{"compound": "zinc-blende CdTe", "space_group": "F-43m", "system": "interstitial Mo", "method": "r2SCAN+rVV10", "remark": "the spin is unsure; a lower state may be missing", "no. of unpaired e⁻ (charge +3)": 3, "no. of unpaired e⁻ (charge +2)": 4, "no. of unpaired e⁻ (charge +1)": 5, "μ_Mo in the PAW sphere at defect charge state q = +3 [μ_B]": 2.71, "μ_Mo in the PAW sphere at defect charge state q = +2 [μ_B]": 3.25, "μ_Mo in the PAW sphere at defect charge state q = +1 [μ_B]": 3.65}
{"compound": "ZrSiO4", "space_group": "I41/amd", "system": "interstitial Al", "method": "DFT-r2SCAN", "remark": "the spin is unsure; a lower state may be missing", "no. of unpaired e⁻ (charge +3)": 0.0, "no. of unpaired e⁻ (charge +1)": 0.0, "no. of unpaired e⁻ (charge 0)": 1, "μ_Al in the PAW sphere at defect charge state q = 0 [μ_B]": 0.00}
{"compound": "cubic MgZn₇Se₈", "space_group": "F4̄3m", "system": "Bᵢ center, ordered phase of the alloy", "method": "DFT-r2SCAN", "remark": "the spin is unsure; a lower state may be missing", "no. of unpaired e⁻ (charge +1)": 0.0, "no. of unpaired e⁻ (charge 0)": 1, "no. of unpaired e⁻ (charge -1)": 0.0, "μ_B in the PAW sphere at defect charge state q = 0 [μ_B]": 0.17}
{"compound": "cubic InAl₃As₄", "space_group": "P4̄3m", "system": "Ge_Al center, ordered phase of the alloy", "method": "DFT-r2SCAN", "no. of unpaired e⁻ (charge +1)": 0.0, "no. of unpaired e⁻ (charge 0)": 1, "no. of unpaired e⁻ (charge -1)": 0.0}
{"compound": "cubic GaAl₃P₄", "space_group": "P4̄3m", "system": "Sb_Ga center, ordered phase of the alloy", "method": "DFT-r2SCAN", "no. of unpaired e⁻ (charge +2)": 0.0, "no. of unpaired e⁻ (charge +1)": 1, "no. of unpaired e⁻ (charge 0)": 0.0, "μ_Sb in the PAW sphere at defect charge state q = +1 [μ_B]": 0.10}
{"compound": "CdI2-type hafnium disulfide", "system": "vanadium substitutional on hafnium", "method": "r2SCAN+rVV10", "no. of unpaired e⁻ (charge +1)": 0.0, "no. of unpaired e⁻ (charge 0)": 1, "no. of unpaired e⁻ (charge -1)": 2, "μ_V in the PAW sphere at defect charge state q = 0 [μ_B]": 1.09, "μ_V in the PAW sphere at defect charge state q = -1 [μ_B]": 1.78}
{"compound": "cubic Ga₃AlP₄", "space_group": "P4̄3m", "system": "Cᵢ center, ordered phase of the alloy", "method": "DFT-r2SCAN", "remark": "the spin is unsure; a lower state may be missing", "no. of unpaired e⁻ (charge +2)": 0.0, "no. of unpaired e⁻ (charge +1)": 1, "no. of unpaired e⁻ (charge 0)": 2, "no. of unpaired e⁻ (charge -1)": 1, "μ_C in the PAW sphere at defect charge state q = +1 [μ_B]": 0.34, "μ_C in the PAW sphere at defect charge state q = 0 [μ_B]": 0.42}
{"compound": "Mg3CdTe4", "space_group": "P-43m", "system": "Re on Cd's site, an ordered alloy", "method": "r2SCAN+rVV10", "remark": "the spin is unsure", "no. of unpaired e⁻ (charge +3)": 2, "no. of unpaired e⁻ (charge -1)": 4}
{"compound": "Zn4SeS3", "space_group": "P-43m", "system": "Pb on Zn's site, an ordered alloy", "method": "DFT-r2SCAN", "no. of unpaired e⁻ (charge +2)": 0.0, "no. of unpaired e⁻ (charge +1)": 1, "no. of unpaired e⁻ (charge 0)": 0.0, "μ_Pb in the PAW sphere at defect charge state q = +1 [μ_B]": 0.12}
{"compound": "luzonite Ga₃AlAs₄", "space_group": "P4̄3m", "system": "Li_Al center, ordered phase of the alloy", "method": "DFT-r2SCAN", "no. of unpaired e⁻ (charge -1)": 1, "no. of unpaired e⁻ (charge -2)": 0.0}
{"compound": "hafnon (hafnium silicate)", "system": "Taᵢ center", "method": "DFT-r2SCAN", "remark": "the spin is unsure; a lower state may be missing", "no. of unpaired e⁻ (charge +5)": 0.0, "no. of unpaired e⁻ (charge +4)": 1, "no. of unpaired e⁻ (charge +2)": 1, "no. of unpaired e⁻ (charge 0)": 1, "no. of unpaired e⁻ (charge -1)": 0.0, "no. of unpaired e⁻ (charge -2)": 1}
{"compound": "tetragonal Al₂SbAs", "space_group": "P4̄m2", "system": "Feᵢ center, ordered phase of the alloy", "method": "r2SCAN+rVV10", "remark": "a lower state may be missing", "no. of unpaired e⁻ (charge +1)": 3, "no. of unpaired e⁻ (charge 0)": 2, "μ_Fe in the PAW sphere at defect charge state q = +1 [μ_B]": 2.79, "μ_Fe in the PAW sphere at defect charge state q = 0 [μ_B]": 2.26}
{"compound": "cubic Al₈SbAs₇", "space_group": "F4̄3m", "system": "Auᵢ center, ordered phase of the alloy", "method": "DFT-r2SCAN", "remark": "a lower state may be missing", "no. of unpaired e⁻ (charge +1)": 0.0, "no. of unpaired e⁻ (charge 0)": 1, "no. of unpaired e⁻ (charge -1)": 0.0}
{"compound": "Si2CN4", "space_group": "Aea2", "system": "In on C's site", "method": "DFT-r2SCAN", "no. of unpaired e⁻ (charge +2)": 1, "no. of unpaired e⁻ (charge +1)": 0.0, "no. of unpaired e⁻ (charge 0)": 1, "no. of unpaired e⁻ (charge -1)": 0.0, "no. of unpaired e⁻ (charge -2)": 1, "no. of unpaired e⁻ (charge -3)": 0.0}
{"compound": "2H-MoTe2", "space_group": "P63/mmc", "system": "interstitial Ag", "method": "r2SCAN+rVV10", "remark": "the spin is unsure; a lower state may be missing", "no. of unpaired e⁻ (charge +1)": 0.0, "no. of unpaired e⁻ (charge 0)": 1, "μ_Ag in the PAW sphere at defect charge state q = 0 [μ_B]": 0.06}
{"compound": "BiSbTe3", "space_group": "P2/m", "system": "W on Bi's site, an ordered alloy", "method": "r2SCAN+rVV10", "remark": "the spin is unsure", "no. of unpaired e⁻ (charge +3)": 0.0, "no. of unpaired e⁻ (charge 0)": 3, "μ_W in the PAW sphere at defect charge state q = 0 [μ_B]": 2.25}
{"compound": "cubic calcium fluoride", "system": "Crᵢ center", "method": "DFT-r2SCAN", "remark": "a lower state may be missing", "no. of unpaired e⁻ (charge +4)": 2, "no. of unpaired e⁻ (charge +3)": 3, "no. of unpaired e⁻ (charge +2)": 4, "no. of unpaired e⁻ (charge +1)": 5, "no. of unpaired e⁻ (charge -1)": 5, "no. of unpaired e⁻ (charge -3)": 3}